Calculated properties

We ran r²SCAN+U on monoclinic Ag4FeF8 [C2/m] and found that its computed band gap is 0.00 eV. We ran r²SCAN on monoclinic ordered Na1.5Li0.5CeS3 [C2/m] and found that its nearest neighbours (Ce–S) is 2.72 Å, its nearest neighbours (Li–S) is 2.81 Å and its nearest neighbours (Na–S) is 2.86 Å.